According to r²SCAN, oxygen vacancy, amorphous InGaZnO4, 3 K/ps cooling (model 4 (168 atoms/cell)) (remark: a learned potential made the glass; not checked against measurements) has a migration energy for long-range transport measured from the global-minimum site, charge state +2 of 2.24 eV.
At the r²SCAN level, V_O in a-Ga2O3 (model 6 (180 atoms/cell)) (remark: a learned potential made the glass; not checked against measurements; corrected for the glass's own relaxation) shows a migration energy for long-range transport measured from the global-minimum site, charge state +2 of 1.82 eV.
According to HISS, V_O in a-In-Zn-O (In:Zn = 5:1) (model 4 (174 atoms/cell)) (remark: a learned potential made the glass; not checked against measurements; corrected for the glass's own relaxation) has a migration energy for long-range transport measured from the global-minimum site, charge state +2 of 1.78 eV.
At the HSE06 (relaxed in HSE06) level, O-vacancy defect in a-In-Ga-Zn-O of metal composition In:Ga:Zn = 3:2:1 (atomic) (mean across samples) (remark: a learned potential made the glass; not checked against measurements) shows a migration energy for long-range transport measured from the global-minimum site, charge state +2 of 1.38 eV.
According to r²SCAN, V_O in a-Ga-Zn-O (Ga:Zn = 1:2) (model 3 (156 atoms/cell)) (remark: a learned potential made the glass; not checked against measurements; corrected for the glass's own relaxation) has a migration energy for long-range transport measured from the global-minimum site, charge state +2 of 1.20 eV.
According to HSE06 (relaxed in HSE06), V_O in a-Ga-Zn-O (Ga:Zn = 5:1) (model 3 (174 atoms/cell)) (remark: a learned potential made the glass; not checked against measurements; corrected for the glass's own relaxation) has a migration energy for long-range transport measured from the global-minimum site, charge state +2 of 1.57 eV.
According to HSE, interstitial hydrogen in amorphous indium gallium oxide (In:Ga = 2:1) (model 5 (180 atoms/cell)) (remark: a learned potential made the glass; the activation energy is too high, to judge by measurements) has a migration energy for long-range transport measured from the global-minimum site, charge state +1 of 1.26 eV.
According to DD-PBE0, interstitial H in amorphous In-Ga-Zn oxide (In:Ga:Zn = 10:1:1) (177-atom sample no. 6) (remark: a learned potential made the glass; the activation energy is too high, to judge by measurements) has a migration energy for long-range transport measured from the global-minimum site, charge state +1 of 1.46 eV.
According to HSE, an O vacancy in amorphous In-Ga-Zn oxide (In:Ga:Zn = 1:1:2) (162-atom sample no. 8) (remark: a learned potential made the glass; not checked against measurements; corrected for the glass's own relaxation) has a migration energy for long-range transport measured from the global-minimum site, charge state +2 of 1.18 eV.
According to HSE, interstitial H in amorphous In-Ga-Zn oxide (In:Ga:Zn = 4:1:1) (174-atom sample no. 5) (remark: a learned potential made the glass; the activation energy is too high, to judge by measurements) has a migration energy for long-range transport measured from the global-minimum site, charge state +1 of 1.25 eV.
At the HISS level, an O vacancy in amorphous In-Zn oxide (In:Zn = 1:1) (162-atom sample no. 4) (remark: a learned potential made the glass; not checked against measurements; the highest saddle's energy is only estimated) shows a migration energy for long-range transport measured from the global-minimum site, charge state +2 of 1.68 eV.